Calculated properties

B2GP-PLYP-D3(BJ)//ωB97X-D3(BJ) predicts that gaseous FeOF2⁺ (quartet, cation of: difluorooxoiron) (remark: a ground state's spin is unsure) has an electronic energy of the sextet relative to the quartet of -0.66 eV.
DFT (r2SCAN) predicts that carbon at a Σ7 (321)[-111] symmetrical tilt grain boundary in face-centered cubic rhodium (interstitial solute, 1.23×10¹⁴ atoms/cm²) has a shortest C-Rh distance of 1.95 Å, a Bader charge of the C solute of -0.52 e and an expansion normal to the boundary, relative to the clean one of 0.09 Å.